Computed values

At the PET-OMat-S (machine-learned potential) level, the neutral Ge vacancy in MoGeSi in I4mm (27-atom cell, from the pure elements) shows an E_form of 1.90 eV. According to vdW-DF-cx, a sheet of HfZrS4 in P2/m (2 layers) (remark: doubtful) has a m_e* of 0.41 m_0. According to DFT (LDA), the (11-20) surface of Sr2OS in R-3m (7.9 Å film) has an ionization potential (IP) of 3.81 eV. At the DFT-PBE level, WGeSi in I4mm shows an electronic density of states near the Fermi level (within about 0.4 eV) of 0.200 states/eV per atom. According to HSE06@PBE, a (10-10)-oriented surface of InAlO3 in P6_3/mmc (8.5 Å film) has an electron affinity (EA) of 3.96 eV. At the DFT-PBEsol level, Na3BaSr2P3 in Amm2 shows a mass per unit volume of 3.415 g/cm^3, an average nearest-neighbor distance of 2.996 Å, a cell parameter a of 4.507 Å, a unit cell dimension b of 13.41 Å, a unit-cell parameter c of 7.631 Å and an average distance d_avg from Sr to the 11 nearest atoms of 3.381 Å. According to DFT-PBEsol, a (11-20)-oriented surface of layered LiCoO2 (7.1 Å film) has a work function Φ of 4.40 eV. In the lab, LiCoO2 (R-3m) shows a work function of 4.36 eV (p-type). According to DFT (LDA), a sheet of InGaS2 has a calculated maximum bandgap in the neighbourhood of the Fermi energy of 2.108 eV and a calculated energy separation between the highest filled and lowest empty states of 2.108 eV.